Calculations on InAl5N6 (C2/m) with DFT-PBE yield a mean distance from Al to its 6 nearest neighbours of 2.079 Å. With DFT-r2SCAN, we obtain for YScAl2N4 (Pmmm) a mean distance from Al to its 6 nearest neighbours of 2.227 Å. With DFT-PBEsol, we obtain for Al2InSc3N6 (Cm) a mean distance from Al to its 6 nearest neighbours of 2.116 Å. With DFT-PBEsol, we obtain for Sc2Al2SiO8 (C2/m) a mean distance from Al to its 6 nearest neighbours of 1.934 Å. With DFT-PBE, we obtain for ordered Sc0.75Al0.25N (P21/m) a mean distance from Al to its 6 nearest neighbours of 2.141 Å. With DFT-PBEsol, we obtain for In2AlSc3N6 (Pmm2) a mean distance from Al to its 6 nearest neighbours of 2.181 Å. Calculations on InAlSc4N6 (Cmmm) with DFT-PBE yield a mean distance from Al to its 6 nearest neighbours of 2.201 Å. Calculations on AlSc2N3 (C2/m) with DFT-PBE yield a mean distance from Al to its 6 nearest neighbours of 2.160 Å. Calculations on GaAl3Sc6N10 (Amm2) with DFT-r2SCAN yield a mean distance from Al to its 6 nearest neighbours of 2.158 Å. With DFT-PBEsol, we obtain for ordered Sc0.5Al0.5N (Cm) a mean distance from Al to its 6 nearest neighbours of 2.114 Å. With DFT-PBE, we obtain for Ba4AlFeNb2O12 (Amm2) a mean distance from Al to its 6 nearest neighbours of 2.014 Å. Calculations on InAlScYN4 (Pmm2) with DFT-PBEsol yield a mean distance from Al to its 6 nearest neighbours of 2.181 Å. With DFT-PBE, we obtain for GaAlIn4Sc2N8 (Amm2) (remark: doubtful: the cells may differ in a second way, such as a distortion that only some of them made, so their differences needn't come from the stated change) a mean distance from Al to its 6 nearest neighbours of 2.192 Å. With DFT-PBE, we obtain for In2AlGaZn2O8 (C2/m) a mean distance from Al to its 6 nearest neighbours of 1.984 Å and a mean distance from In to its 6 nearest neighbours of 2.171 Å. Calculations on Al3Sc4YN8 (Pm) with DFT-PBEsol yield a mean distance from Al to its 6 nearest neighbours of 2.141 Å. With DFT-PBEsol, we obtain for Ga3In2AlSb6 (C222) a mean distance from Al to its 6 nearest neighbours of 2.903 Å. With DFT-PBEsol, we obtain for GaAl5N6 (C2/m) a mean distance from Al to its 6 nearest neighbours of 2.032 Å. With DFT-r2SCAN, we obtain for In2Al2PAs2Sb (Cmmm) a mean distance from Al to its 6 nearest neighbours of 2.783 Å.